formula; case; theory; remark; result
wurtzite AlN with Mg on 16.7% of the cation sites and Si on 16.7% of the cation sites; (0001) film at +1% biaxial strain, one quasi-random Al32Mg8Si8N48 cell, single domain; LDA; the same calculation in r2SCAN+rVV10 missed its lab check; piezoelectric charge constant d33,f of a clamped film, perpendicular to the film plane 5.83 pm/V
polar orthorhombic ZrO2 (space group 29) with a cation-site Ce fraction of 12.5%; (001) film at -2% biaxial strain, one quasi-random Zr28Ce4O64 cell, single domain, axis 1 the long one and 3 along the polarization as counted from fluorite; r2SCAN; not checked against measurements; piezoelectric charge constant d33,f of a clamped film, perpendicular to the film plane -2.00 pm/V
polar orthorhombic (Pca21) ZrO2 with Sc on 6.25% of the cation sites and compensating vacancies on 1.56% of the O sites; (001) film at +3% biaxial strain, one quasi-random Zr30Sc2O63 cell, single domain, axis 1 the long one and 3 along the polarization as counted from fluorite; r2SCAN; not checked against measurements; piezoelectric charge constant d33,f of a clamped film, perpendicular to the film plane -7.43 pm/V
polar orthorhombic (Pca21) ZrO2 with Ga on 6.25% of the cation sites and compensating vacancies on 1.56% of the O sites; (111) film at +1% biaxial strain, one quasi-random Zr30Ga2O63 cell, single domain, axis 1 the long one and 3 along the polarization as counted from fluorite; r2SCAN; not checked against measurements; piezoelectric charge constant d33,f of a clamped film, perpendicular to the film plane -1.38 pm/V
wurtzite AlN doped with 16.7% Lu on the cation sites; (0001) film at +2% biaxial strain, one quasi-random Al40Lu8N48 cell, single domain; r2SCAN+rVV10; this method missed its lab check; piezoelectric charge constant d33,f of a clamped film, perpendicular to the film plane 9.37 pm/V
polar orthorhombic (Pca21) HfO2 with Al on 6.25% of the cation sites and compensating vacancies on 1.56% of the O sites; (001) film at -1% biaxial strain, one quasi-random Hf30Al2O63 cell, single domain, axis 1 the long one and 3 along the polarization as counted from fluorite; LDA; not checked against measurements; piezoelectric charge constant d33,f of a clamped film, perpendicular to the film plane -1.82 pm/V
wurtzite GaN with La on 33.3% of the cation sites; (0001) film at -1% biaxial strain, one quasi-random Ga32La16N48 cell, single domain; PBEsol; the same calculation in r2SCAN+rVV10 missed its lab check; piezoelectric charge constant d33,f of a clamped film, perpendicular to the film plane 3.20 pm/V
polar orthorhombic ZrO2 (space group 29) with a cation-site Ti fraction of 12.5%; (111) film at 0% biaxial strain, one quasi-random Zr28Ti4O64 cell, single domain, axis 1 the long one and 3 along the polarization as counted from fluorite; LDA; not checked against measurements; piezoelectric charge constant d33,f of a clamped film, perpendicular to the film plane -2.34 pm/V
polar orthorhombic (Pca21) Hf0.5Zr0.5O2 with Y on 12.5% of the cation sites and compensating vacancies on 3.12% of the O sites; (001) film at +2% biaxial strain, one quasi-random Hf14Zr14Y4O62 cell, single domain, axis 1 the long one and 3 along the polarization as counted from fluorite; r2SCAN+rVV10; not checked against measurements; piezoelectric charge constant d33,f of a clamped film, perpendicular to the film plane -4.61 pm/V
polar orthorhombic Hf0.5Zr0.5O2 (space group 29) with a cation-site Ti fraction of 18.8%; stress-free, one quasi-random Hf13Zr13Ti6O64 cell, single domain, axis 1 the long one and 3 along the polarization as counted from fluorite; LDA; not checked against measurements; effective piezoelectric coefficient d33,f of a clamped film along c -5.17 pm/V
polar orthorhombic (Pca21) HfO2 with Gd on 6.25% of the cation sites and compensating vacancies on 1.56% of the O sites; (001) film at +2% biaxial strain, one quasi-random Hf30Gd2O63 cell, single domain, axis 1 the long one and 3 along the polarization as counted from fluorite; r2SCAN; not checked against measurements; piezoelectric charge constant d33,f of a clamped film, perpendicular to the film plane -6.26 pm/V
wurtzite GaN doped with 8.33% B on the cation sites; (0001) film at -1% biaxial strain, one quasi-random Ga44B4N48 cell, single domain; r2SCAN; the same calculation in r2SCAN+rVV10 missed its lab check; piezoelectric charge constant d33,f of a clamped film, perpendicular to the film plane 0.78 pm/V
wurtzite GaN doped with 8.33% In on the cation sites; (0001) film at -2% biaxial strain, one quasi-random Ga44In4N48 cell, single domain; LDA; the same calculation in r2SCAN+rVV10 missed its lab check; piezoelectric charge constant d33,f of a clamped film, perpendicular to the film plane 1.50 pm/V
polar orthorhombic (Pca21) Hf0.5Zr0.5O2 with Sr on 3.12% of the cation sites and compensating vacancies on 1.56% of the O sites; (001) film at -2% biaxial strain, one quasi-random Zr16Hf15SrO63 cell, single domain, axis 1 the long one and 3 along the polarization as counted from fluorite; r2SCAN; not checked against measurements; piezoelectric charge constant d33,f of a clamped film, perpendicular to the film plane -1.85 pm/V
polar orthorhombic (Pca21) Hf0.5Zr0.5O2 with Ca on 6.25% of the cation sites and compensating vacancies on 3.12% of the O sites; (111) film at -2% biaxial strain, one quasi-random Hf15Zr15Ca2O62 cell, single domain, axis 1 the long one and 3 along the polarization as counted from fluorite; r2SCAN; not checked against measurements; piezoelectric charge constant d33,f of a clamped film, perpendicular to the film plane -5.83 pm/V
polar orthorhombic (Pca21) ZrO2 with Si on 6.25% of the cation sites; (111) film at 0% biaxial strain, one quasi-random Zr30Si2O64 cell, single domain, axis 1 the long one and 3 along the polarization as counted from fluorite; LDA; not checked against measurements; piezoelectric charge constant d33,f of a clamped film, perpendicular to the film plane -2.13 pm/V